Task: estimate the r2SCAN+rVV10 result for CdInAsS (R3m).
Answer: r2SCAN Boltzmann-transport lattice thermal conductivity κ_l along the best-conducting direction at 300 K 12.86 W/m·K

Task: estimate the r2SCAN's bands fitted to HSE06's (with spin-orbit coupling) result for BeCdSi₂P₄ (I-4).
Answer: SOC-included HSE06 gap of the input bands 2.02 eV

Task: estimate the DFT-r2SCAN result for CaAl₅ (P6/mmm).
Answer: net magnetization 0.0 μB per atom

Experiment gives Sr2Si5N8 (Pmn21) an optical gap of 4.4 eV (approximate, reflection spectrum).
Q: What does DFT-HSE06 give for Sr₂Si₅N₈ (Pmn2₁)?
A: The theoretical direct band gap is 4.53 eV.

Task: estimate the DFT-HSE06 result for Ho3ONSe2 (C2/m) (remark: 4f levels left out).
Answer: theoretical direct band gap 2.95 eV

Task: estimate the r2SCAN+U result for 8H hexagonal perovskite Ba₂CrTaO₆.
Answer: net magnetization 0.0 μB per atom

Task: estimate the DFT-r2SCAN result for Ti₄ZnN₂ (P6₃/mmc) (remark: the magnetic order is undecided).
Answer: net magnetization 0.1 μB per atom

Task: estimate the Ziman's formula (on r2SCAN's electron-phonon coupling, with PBEsol's spin-orbit correction) result for ZrSn2 (Fddd).
Answer: r2SCAN phonon-limited temperature coefficient of resistivity α at 300 K with any correction for spin-orbit coupling 0.354 % per K